{"compound": "La-substituted polar orthorhombic Hf0.5Zr0.5O2 with La on 6.25% of cation sites and 1.56% of the O sites vacant to compensate it", "system": "epitaxial constraint: polar phase (001), biaxial strain +1%, orientation of lowest energy for this phase, 1 SQS, Hf15Zr15La2O63", "method": "r²SCAN+rVV10", "effective coordination number (ECN) of O": 3.3, "mean bond length at O sites [Å]": 2.144}